B3LYP-D4/C-PCM predicts that splitting of Si(CH₃)(OH)₂–OSiH₃ (a cluster mimicking low-k organosilica) at the Si–O bond by F⁻ in water (extra explicit waters: 3, etchant: 1 M, mechanism: associative) (remark: this method missed its lab check) has a free energy rise between the two structures that determine the ωB97M-V barrier (25 °C) of 80.3 kJ/mol.

B3LYP-D4/C-PCM predicts that the aqueous oxidation of the Si-H bond of Si(OSiH3)3-H (a cluster model of silicon's native oxide) by H2O2 with HCl (3 additional explicit water molecules, 1 M preassociated etchant, stepwise oxidation) (remark: this method missed its lab check) has a free energy rise between the two structures that determine the ωB97M-V barrier (25 °C) of 114.1 kJ/mol.

B3LYP-D4/C-PCM predicts that Ga-P bond breaking by OH⁻(aq) in GaP modeled as a Ga(OH)₂(H₂O)-PH₂ cluster (hydrolysis reaction, 2 additional explicit waters, etchant concentration 1 mol/L) (remark: this method missed its lab check; the metal has fewer neighbors than in many solids, so may react far more easily than its film; the metal may hold too few waters; ωB97M-V's barriers on metals are below measured ones) has a free energy rise between the two structures that determine the ωB97M-V barrier (25 °C) of 111.6 kJ/mol.

B3LYP-D4/C-PCM predicts that the aqueous cleavage of the Si-Br bond of Si(SiH3)3-Br (a cluster model of silicon after a halogen's etch) by HF (no further explicit waters, etchant at 1 mol/L, direct path with no adduct) (remark: this method missed its lab check) has a free energy rise between the two structures that determine the ωB97M-V barrier (25 °C) of 149.0 kJ/mol.